| formula | space group | functional | E_f [eV per atom] | measured |
|---|---|---|---|---|
| ScRbTe2 | P-3m1 | r²SCAN+rVV10 | -1.46 | - |
| ThRh3Au2 | Cmmm | r2SCAN | -0.44 | - |
| ZnErRbSe3 | Cmcm | r²SCAN+rVV10 | -1.63 | - |
| Mo3OsPt2 | Pmma | PBEsol | -0.28 | - |
| Ir6Mn7NaAs | P4/nmm | r2SCAN | -0.49 | - |
| cubic strontium titanium oxide | - | HSE06 | -3.27 | formation enthalpy -1680.7 kJ/mol (298 K) |
| Nb42Hf7Ge23 | Pm | r2SCAN | -0.52 | - |
| L21 MnPd2Sb | - | r2SCAN | -0.45 | - |